Pd4Ag3Bi [I4/mmm, tetragonal] was studied in r²SCAN, where its formation energy from the elements equals -0.1 eV/atom. V3Se4S2 [P-6m2, hexagonal] was studied in r2SCAN+rVV10, where its formation energy from the elements equals -0.9 eV/atom. Within r2SCAN+rVV10, PbPaCl6 [P-31c, trigonal] is found to have a formation energy from the elements of -1.9 eV/atom. Sr2GaTeSe5 [Cmc21, orthorhombic] was studied in r2SCAN+rVV10, where its formation energy from the elements equals -1.2 eV/atom. Within r²SCAN, NaCd2PuO6 [R3, rhombohedral] is found to have a formation energy from the elements of -1.9 eV/atom. CeHg2F8 [I-42m, tetragonal] was studied in r²SCAN, where its formation energy from the elements equals -2.7 eV/atom. RbPdPuTe3 [P21/m, monoclinic] was studied in r2SCAN+rVV10, where its formation energy from the elements equals -1.0 eV/atom. Rb3CrF6 [Fm-3m, cubic] was studied in r2SCAN+U, where its formation energy from the elements equals -3.1 eV/atom. Within r²SCAN, Li2GeTeO6 [R3] is found to have a formation energy from the elements of -1.7 eV/atom. Ni9Ga2Te [P4/mmm, tetragonal] was studied in r²SCAN, where its formation energy from the elements equals -0.2 eV/atom. Rb4CuAuAs2 [C2/m, monoclinic] was studied in r2SCAN+rVV10, where its formation energy from the elements equals -0.5 eV/atom. Sc2Zn3Sn [Fmmm] was studied in r²SCAN, where its formation energy from the elements equals -0.5 eV/atom.